First-principles data

- Rh4ZrSi2 (Pnma, no. 62): r²SCAN field gradient Vzz (Zr) 3.85 ×10²¹ V/m², field gradient's asymmetry (Zr) 0.58, quadrupole coupling size (Zr) 16.4 MHz, highest NQR line (Zr) 4.65 MHz
- Rb2GeBr2F4 (I4/mmm): r2SCAN+rVV10 field gradient Vzz (F) 14.5 ×10²¹ V/m², field gradient's asymmetry (F) 0.09
- YAg2Sn3Se6 (C2/m): r2SCAN+rVV10 field gradient Vzz (Ag) -1.24 ×10²¹ V/m², field gradient's asymmetry (Ag) 0.47, field gradient Vzz (Y) 1.72 ×10²¹ V/m², field gradient's asymmetry (Y) 0.49
- Ca2Pd3ZnGe4 (P-4m2): r²SCAN field gradient Vzz (Ca) 1.22 ×10²¹ V/m², field gradient's asymmetry (Ca) 0.29, quadrupole coupling size (Ca) 1.20 MHz, highest NQR line (Ca) 0.255 MHz, field gradient Vzz (Zn) -0.70 ×10²¹ V/m², field gradient's asymmetry (Zn) 0.00
- InIrBa (C2/m, no. 12): r²SCAN field gradient Vzz (Ba) -10.2 ×10²¹ V/m², field gradient's asymmetry (Ba) 0.21, quadrupole coupling size (Ba) 58.0 MHz, highest NQR line (Ba) 29.2 MHz, field gradient Vzz (In) 17.0 ×10²¹ V/m², field gradient's asymmetry (In) 0.04
- CsTlTiSe3 (C2/m): r2SCAN+rVV10 field gradient Vzz (Cs) 2.38 ×10²¹ V/m², field gradient's asymmetry (Cs) 0.77, quadrupole coupling size (Cs) 0.198 MHz, highest NQR line (Cs) 0.040 MHz, field gradient Vzz (Tl) 14.8 ×10²¹ V/m², field gradient's asymmetry (Tl) 0.56
- Rb4PbMg3F12 (Im-3m): r²SCAN field gradient Vzz (Rb) 3.98 ×10²¹ V/m², field gradient's asymmetry (Rb) 0.00, quadrupole coupling size (Rb) 12.8 MHz, highest NQR line (Rb) 6.42 MHz, field gradient Vzz (Pb) 0.00 ×10²¹ V/m², field gradient Vzz (Mg) -2.51 ×10²¹ V/m²
- Pd5MgAs (P4/mmm, no. 123): r²SCAN field gradient Vzz (Mg) -0.11 ×10²¹ V/m², field gradient's asymmetry (Mg) 0.00, quadrupole coupling size (Mg) 0.533 MHz, highest NQR line (Mg) 0.160 MHz, field gradient Vzz (As) 0.98 ×10²¹ V/m², field gradient's asymmetry (As) 0.00
- YScIr (C2/m): r²SCAN field gradient Vzz (Y) -3.18 ×10²¹ V/m², field gradient's asymmetry (Y) 0.81, field gradient Vzz (Sc) -1.53 ×10²¹ V/m², field gradient's asymmetry (Sc) 0.61, quadrupole coupling size (Sc) 8.15 MHz, highest NQR line (Sc) 1.68 MHz
- C12H12Br2CdN2O2 (P-1): r2SCAN+rVV10 field gradient Vzz (O) 15.9 ×10²¹ V/m², field gradient's asymmetry (O) 0.66, quadrupole coupling size (O) 9.84 MHz, highest NQR line (O) 2.75 MHz, field gradient Vzz (Br) -17.9 ×10²¹ V/m², field gradient's asymmetry (Br) 0.45
- C7H6N2O2S (Pna21): r2SCAN+rVV10 field gradient Vzz (S) 18.5 ×10²¹ V/m², field gradient's asymmetry (S) 0.78, quadrupole coupling size (S) 31.0 MHz, highest NQR line (S) 17.0 MHz
- Zn4MgSc2Y (R-3m, no. 166): r²SCAN field gradient Vzz (Y) -3.84 ×10²¹ V/m², field gradient's asymmetry (Y) 0.00, field gradient Vzz (Sc) 0.21 ×10²¹ V/m², field gradient's asymmetry (Sc) 0.00, quadrupole coupling size (Sc) 1.11 MHz, highest NQR line (Sc) 0.238 MHz
- PdRhNi2 (I4/mmm, no. 139): r²SCAN field gradient Vzz (Ni) -1.84 ×10²¹ V/m², field gradient's asymmetry (Ni) 0.00, quadrupole coupling size (Ni) 7.19 MHz, highest NQR line (Ni) 3.59 MHz, field gradient Vzz (Rh) 0.52 ×10²¹ V/m², field gradient's asymmetry (Rh) 0.00
- NpCa2NaO6 (R3, no. 146): r²SCAN field gradient Vzz (Na) 0.51 ×10²¹ V/m², field gradient's asymmetry (Na) 0.00, quadrupole coupling size (Na) 1.27 MHz, highest NQR line (Na) 0.637 MHz, field gradient Vzz (Np) 10.9 ×10²¹ V/m², field gradient's asymmetry (Np) 0.00
- CuLiP4O12 (Cc, no. 9): r²SCAN field gradient Vzz (Li) 0.24 ×10²¹ V/m², field gradient's asymmetry (Li) 0.46, quadrupole coupling size (Li) 0.230 MHz, highest NQR line (Li) 0.119 MHz, field gradient Vzz (Cu) -24.9 ×10²¹ V/m², field gradient's asymmetry (Cu) 0.01
- Ga4PtNiSc2 (Amm2, no. 38): r²SCAN field gradient Vzz (Ni) 2.59 ×10²¹ V/m², field gradient's asymmetry (Ni) 0.42, quadrupole coupling size (Ni) 10.1 MHz, highest NQR line (Ni) 5.21 MHz
- Sc2Zn6Ge3 (P-62m): r²SCAN field gradient Vzz (Sc) -1.39 ×10²¹ V/m², field gradient's asymmetry (Sc) 0.00, quadrupole coupling size (Sc) 7.42 MHz, highest NQR line (Sc) 1.59 MHz, field gradient Vzz (Ge) -2.49 ×10²¹ V/m², field gradient's asymmetry (Ge) 0.49
- Cs2GeW3O12 (C2, no. 5): r²SCAN field gradient Vzz (Cs) -2.34 ×10²¹ V/m², field gradient's asymmetry (Cs) 0.39, quadrupole coupling size (Cs) 0.194 MHz, highest NQR line (Cs) 0.041 MHz, field gradient Vzz (Ge) -1.41 ×10²¹ V/m², field gradient's asymmetry (Ge) 0.12
- PdCdMgF6 (P-31c, no. 163): r²SCAN field gradient Vzz (Mg) 0.29 ×10²¹ V/m², field gradient's asymmetry (Mg) 0.00, quadrupole coupling size (Mg) 1.40 MHz, highest NQR line (Mg) 0.420 MHz, field gradient Vzz (Cd) 0.98 ×10²¹ V/m², field gradient's asymmetry (Cd) 0.00
- Al8IrY2 (P4/mmm, no. 123): r²SCAN field gradient Vzz (Y) -0.21 ×10²¹ V/m², field gradient's asymmetry (Y) 0.00
- Tl7Na2 (P-31m, no. 162): r²SCAN field gradient Vzz (Na) -0.19 ×10²¹ V/m², field gradient's asymmetry (Na) 0.00, quadrupole coupling size (Na) 0.471 MHz, highest NQR line (Na) 0.235 MHz
- AgFeY3 (P21/m, no. 11): r²SCAN field gradient Vzz (Fe) -3.70 ×10²¹ V/m², field gradient's asymmetry (Fe) 0.26, field gradient Vzz (Ag) 5.02 ×10²¹ V/m², field gradient's asymmetry (Ag) 0.84
- C12H28N6NiS2 (P-1, no. 2): r2SCAN+rVV10 field gradient Vzz (Ni) 7.80 ×10²¹ V/m², field gradient's asymmetry (Ni) 0.51, quadrupole coupling size (Ni) 30.6 MHz, highest NQR line (Ni) 15.9 MHz, field gradient Vzz (S) 21.3 ×10²¹ V/m², field gradient's asymmetry (S) 0.09
- ZnMgBa (P21/c, no. 14): r²SCAN field gradient Vzz (Ba) 5.21 ×10²¹ V/m², field gradient's asymmetry (Ba) 0.88, quadrupole coupling size (Ba) 29.7 MHz, highest NQR line (Ba) 16.6 MHz, field gradient Vzz (Mg) -1.34 ×10²¹ V/m², field gradient's asymmetry (Mg) 0.88
- CmOBr (P4/nmm, no. 129): r2SCAN+rVV10 field gradient Vzz (O) 0.32 ×10²¹ V/m², field gradient's asymmetry (O) 0.00, quadrupole coupling size (O) 0.200 MHz, highest NQR line (O) 0.060 MHz, field gradient Vzz (Br) -5.20 ×10²¹ V/m², field gradient's asymmetry (Br) 0.00
- AgNO2 (Imm2): r2SCAN+rVV10 field gradient Vzz (Ag) 12.9 ×10²¹ V/m², field gradient's asymmetry (Ag) 0.83, field gradient Vzz (N) -9.46 ×10²¹ V/m², field gradient's asymmetry (N) 0.18, quadrupole coupling size (N) 4.67 MHz, highest NQR line (N) 3.71 MHz
- La3MgGa2 (P4/mmm): r²SCAN field gradient Vzz (Mg) 0.70 ×10²¹ V/m², field gradient's asymmetry (Mg) 0.00, quadrupole coupling size (Mg) 3.34 MHz, highest NQR line (Mg) 1.00 MHz, field gradient Vzz (Ga) -2.94 ×10²¹ V/m², field gradient's asymmetry (Ga) 0.00
- laurionite-type barium hydroxide iodide: r2SCAN+rVV10 field gradient Vzz (Ba) 11.9 ×10²¹ V/m², field gradient's asymmetry (Ba) 0.67, quadrupole coupling size (Ba) 67.8 MHz, highest NQR line (Ba) 36.3 MHz, field gradient Vzz (O) 13.4 ×10²¹ V/m², field gradient's asymmetry (O) 0.03
- BiTlCs2Br6 (P21/c, no. 14): r2SCAN+rVV10 field gradient Vzz (Cs) -2.35 ×10²¹ V/m², field gradient's asymmetry (Cs) 0.79, quadrupole coupling size (Cs) 0.195 MHz, highest NQR line (Cs) 0.039 MHz, field gradient Vzz (Tl) 3.50 ×10²¹ V/m², field gradient's asymmetry (Tl) 0.51
- AuRh2Zr (P4/mmm, no. 123): r²SCAN field gradient Vzz (Zr) -0.42 ×10²¹ V/m², field gradient's asymmetry (Zr) 0.00, quadrupole coupling size (Zr) 1.81 MHz, highest NQR line (Zr) 0.543 MHz, field gradient Vzz (Rh) -5.44 ×10²¹ V/m², field gradient's asymmetry (Rh) 0.06
- SnZnSr2Se5 (Cmc21, no. 36): r2SCAN+rVV10 field gradient Vzz (Zn) 6.68 ×10²¹ V/m², field gradient's asymmetry (Zn) 0.51, quadrupole coupling size (Zn) 19.7 MHz, highest NQR line (Zn) 5.65 MHz, field gradient Vzz (Sn) -6.72 ×10²¹ V/m², field gradient's asymmetry (Sn) 0.27
- K2MgB4N4H20 (I41/a): r²SCAN field gradient Vzz (N) -6.48 ×10²¹ V/m², field gradient's asymmetry (N) 0.46, quadrupole coupling size (N) 3.20 MHz, highest NQR line (N) 2.77 MHz